DFT results

crystal; symmetry; system; functional; remark; result
TaNbCrRu; P4mm; (110) surface, 4.4 Å film; HSE; doubtful: it includes the strain energy of another functional's geometry; surface formation energy 2.55 J/m^2
Mg2Zr4CN; P-3m1; neutral N vacancy, 32-atom cell, from the pure elements; LDA; doubtful: it includes the strain energy of another functional's geometry; energy of formation 4.89 eV